{"formula": "a parallel bilayer of BN in Ab Ab stacking", "case": "at +1% biaxial strain, sites lettered from the bottom, anions in capitals", "xc": "optB86b-vdW", "remark": "not checked against measurements; sensitive to the choice of valence shells", "energy relative to Ab Bc stacking [meV per unit cell]": 28.60, "d_int (distance between the layers' facing atomic planes) [Å]": 3.556}